Computed values

## HfZr₂NbS₈ (C2/m), nanosheet, 1 monolayer
r2SCAN+D3(BJ) results
formation energy per atom: -1.60 eV/atom

## ScRh₂Si (I4/mmm)
mBEEF results
remark: doubtful: it includes the strain energy of another functional's geometry
formation energy per atom: -1.00 eV/atom

## Sb₂Te₅ (C2/m)
MS-PBEl results
remark: doubtful: it includes the strain energy of another functional's geometry
formation energy per atom: 0.03 eV/atom

## strontium tellurate (C2/c)
N12 results
formation energy per atom: -1.73 eV/atom

## ordered Sn₀.₄₅Ge₀.₁₅Si₀.₄ (C2)
r2SCAN meta-GGA results
formation energy per atom: 0.13 eV/atom

## Al₆P₅As (C222)
DFT (PBEsol) results
formation energy per atom: -0.55 eV/atom

## Sc₃Sn₄Si (P-6)
MS2 results
remark: doubtful: it includes the strain energy of another functional's geometry
formation energy per atom: -0.46 eV/atom

## Hf2Zr2SeS3Te4 (Cm)
r2SCAN+D3(BJ) results
formation energy per atom: -1.36 eV/atom

## Pd2Hf3Si4 (C2/m)
r2SCAN meta-GGA results
formation energy per atom: -0.75 eV/atom

## Cu₂SiSe₃ (Cmc2₁)
DFT-LDA results
remark: doubtful: it includes the strain energy of another functional's geometry
formation energy per atom: -0.16 eV/atom

## TaW₆ (I4/mmm)
HSE06 hybrid DFT results
remark: doubtful: it includes the strain energy of another functional's geometry
formation energy per atom: -0.06 eV/atom

## Sr₂AlO₄ (I4/mmm)
MS0 results
remark: doubtful: it includes the strain energy of another functional's geometry
formation energy per atom: -2.84 eV/atom

## ordered K₁.₅Rb₀.₅CdCl₂Br₂ (Amm2)
PET-OMAD-S+D3(BJ) (machine-learned potential) results
formation energy per atom: -1.65 eV/atom

## Ti₆Co₂NiPd₃ (Cmmm)
r2SCAN meta-GGA results
formation energy per atom: -0.41 eV/atom

## ordered Hf₀.₂Ti₀.₈C (I4/mmm)
r2SCAN+rVV10 results
formation energy per atom: -1.04 eV/atom

## Ti₂CrIr (P4/mmm)
MACE-MPA-0 (machine-learned potential) results
formation energy per atom: -0.54 eV/atom